{"compound": "Ag4(SO4)Te", "space_group": "P213", "method": "r²SCAN shifted to the HSE06 gap", "direct-transition absorption coefficient α(589 nm) [per μm]": 2.0, "η_max of an ideal 0.5 μm thick solar cell (direct transitions only) [%]": 21.4}
{"compound": "CrNi3P4", "space_group": "Pm", "method": "r²SCAN", "electron occupation of the 3d subshell per chromium atom": 5.4, "band center ε_3d − EF of occupied Cr states [eV]": -2.70, "electron occupation of the 3d subshell per nickel atom": 8.8, "band center ε_3d − EF of occupied Ni states [eV]": -3.07, "electron occupation of the 3p subshell per phosphorus atom": 3.6, "band center ε_3p − EF of occupied P states [eV]": -5.10}
{"compound": "Ba2ZnB6O12", "space_group": "P-1", "method": "r²SCAN", "electron occupation of the 2p subshell per oxygen atom": 5.0, "O 2p-band center vs. VBM (occupied states) [eV]": -3.27}
{"compound": "NiZr2S4", "space_group": "Cm", "method": "r²SCAN", "me* (DOS) [m_e]": 2.4, "conduction band effective density of states Nc at room temperature [per cm³]": 9.1e+19, "energy separation to the next conduction band [eV]": 0.36, "effective mass of holes [m_e]": 0.50, "DOS effective mass m*_DOS (holes) [m_e]": 0.52, "effective density of states in the valence band at room temperature [per cm³]": 9.5e+18}
{"compound": "YCrIrO6", "space_group": "P-31c", "method": "r²SCAN+U", "valence-band hole effective mass within the ab plane [m_e]": 3.3, "hole effective mass along the c axis [m_e]": 3.3}
{"compound": "La2TiIr3Ge4", "space_group": "P-4m2", "method": "r²SCAN", "principal EFG component Vzz at the La site [×10²¹ V/m²]": 4.02, "η of the EFG at La": 0.13, "modulus of the lanthanum nuclear quadrupole coupling e²Qq/h [MHz]": 20.0, "highest La NQR frequency [MHz]": 4.28, "principal EFG component Vzz at the Ti site [×10²¹ V/m²]": 1.81, "η of the EFG at Ti": 0.00}
{"compound": "Rb2LiAsI6", "space_group": "I4", "method": "r²SCAN+rVV10", "E_f [eV/atom]": -1.03}
{"compound": "Sc6Pt5Ga", "space_group": "P2/m", "method": "r²SCAN", "L* (CIELAB colour)": 72, "colour parameter a*": 6, "CIE b*": 22, "CIELAB chroma C*": 23}
{"compound": "silver chromium diselenide (AgCrSe2)", "space_group": "R3m", "method": "r²SCAN", "principal EFG component Vzz at the Ag site [×10²¹ V/m²]": -9.87, "η of the EFG at Ag": 0.00, "principal EFG component Vzz at the Cr site [×10²¹ V/m²]": 1.00, "η of the EFG at Cr": 0.00, "modulus of the chromium nuclear quadrupole coupling e²Qq/h [MHz]": 3.64, "highest Cr NQR frequency [MHz]": 1.82}
{"compound": "C7H7N2NdO8", "space_group": "P-1", "method": "r²SCAN+rVV10", "remark": "4f levels left out", "first-order pressure coefficient of the electronic gap [meV/GPa]": 27.1, "calculated band-gap deformation potential dE_g/d ln V [eV]": -0.72, "calculated dE_g^dir/d ln V [eV]": -0.74, "bulk modulus B [GPa]": 26.7}
{"compound": "Cu2TiV3(PO4)6", "space_group": "P1", "method": "r²SCAN+U", "density of states at the Fermi level [per eV per atom]": 0.18}
{"compound": "ErAgPb", "space_group": "P-62m", "method": "r²SCAN", "elastic shear modulus [GPa]": 35.6, "Young modulus [GPa]": 92.4, "Poisson coefficient": 0.30, "ρ [g/cc]": 11.1, "bulk modulus B [GPa]": 75.7, "universal elastic anisotropy index": 0.25}